DFT results

DFT (r2SCAN) gives trigonal Ag6KNbNdO12Sc3 (space group P312, trigonal) a crystal density of 5.72 g/cc and a decomposition energy ΔEd (compound minus competing phases) of 63 meV/atom.
HSE06+D3 predicts that trigonal Bi4Te5 (space group P-3m1, trigonal) (remark: without spin-orbit coupling) has a calculated energy gap of 0.06 eV.
r2SCAN+rVV10 predicts that TiAgAu2P5 (space group Pm) has a magnetic moment per atom of 0.00 μB per atom.
DFT (r2SCAN) gives Mn3Ag (space group Cmcm) a formation enthalpy of 0.08 eV per atom.
r2SCAN+U predicts that triclinic Cu3Ni4O7 (space group P1, triclinic) has a modulus of rigidity of 79 GPa and a Young's modulus of 206 GPa.
DFT (r2SCAN) gives rhombohedral Al2Hf3N5 (space group R3m, rhombohedral) a V/N of 11.3 Å³/atom.
hybrid DFT (HSE06) predicts that rhombohedral Mg7Mn6NiO14 (space group R-3, rhombohedral) has a formation enthalpy of -2.30 eV per atom.
DFT (r2SCAN) predicts that hexagonal Be2Mn (space group P6_3/mmc, hexagonal) has a formation enthalpy of -0.24 eV per atom.
DFT (r2SCAN) gives AlGe4 (space group I41/a) a formation enthalpy of 0.09 eV per atom.
r2SCAN+U gives trigonal Mn3Na2O6Si (space group P-31m, trigonal) an energy lowering from the trial's own spin structure to the most stable one found, whether collinear or non-collinear of 32.5 meV per magnetic atom, a frozen-geometry noncollinear (NCL) energy gain of 37.2 meV per magnetic atom, an angle between the nearest non-collinear spins of 120 deg, an E(lowest collinear) − E(noncollinear) of 29.5 meV per magnetic atom, an energy gain of noncoplanar order over the lowest coplanar or collinear state of 0.0 meV per magnetic atom and an energy of the FM state above the lowest magnetic order (collinear or noncollinear) of 289 meV per magnetic atom.
r2SCAN+rVV10 gives trigonal As5Ge3Sc (space group P3m1, trigonal) a crystal density of 5.19 g/cc, a decomposition energy ΔEd (compound minus competing phases) of 91 meV/atom, an energy of cohesion of 3.83 eV per atom and a N(EF) of 0.11 per eV per atom.
DFT (r2SCAN) predicts that Li2TiF6 (space group P42/mnm) has a calculated energy gap of 5.11 eV.
hybrid DFT (HSE06) predicts that alpha-sodium thioantimonate has a width of the stable potential window against sodium of 0.20 V.
DFT (r2SCAN) gives AgNOF4 (space group I4/m) a V/N of 14.4 Å³/atom.
r2SCAN+rVV10 predicts that rhombohedral CoFeSe3 (space group R3c, rhombohedral) has a largest local moment of 1.62 μ_B, a magnetization of 0.02 T, a Fermi-level spin polarization magnitude of 46 % and an energy gain of the FM state over the most stable alternative spin configuration of -33 meV per magnetic atom.
r2SCAN+U predicts that α-copper pyroarsenate has a modulus of rigidity of 39 GPa and a Young's modulus of 99 GPa.
DFT (r2SCAN) gives monoclinic Co3RhSi2 (space group P2_1/m, monoclinic) a largest local moment of 1.29 μ_B, a magnetization of 0.49 T, a Fermi-level spin polarization magnitude of 28 % and an energy gain of the FM state over the most stable alternative spin configuration of 7 meV per magnetic atom.
hybrid DFT (HSE06) gives cubic Ni3O4Zn (space group Pm-3m, cubic) a magnetic moment per atom of 0.00 μB per atom.
r2SCAN+rVV10 predicts that monoclinic Fe2PdS4 (space group Cm, monoclinic) has a largest local moment of 3.36 μ_B, a magnetization of 0.07 T and a Fermi-level spin polarization magnitude of 11 %.
DFT (r2SCAN) gives cubic Cs4SiTe4 (space group P-43m, cubic) a modulus of rigidity of 5 GPa and a Young's modulus of 12 GPa.
DFT (r2SCAN) gives orthorhombic Ge3MoSr3V2 (space group Pmma, orthorhombic) a formation enthalpy of -0.48 eV per atom.
DFT (r2SCAN) gives a (010)-oriented surface of triclinic HgK2O6Te2 (space group P-1, triclinic) a surface energy per unit area of 0.11 J m-2.
r2SCAN+U gives monoclinic CrCuO4Ti (space group C2/m, monoclinic) a V/N of 12.0 Å³/atom.
r2SCAN+rVV10 predicts that monoclinic O4SiSn (space group C2, monoclinic) has a V/N of 12.5 Å³/atom.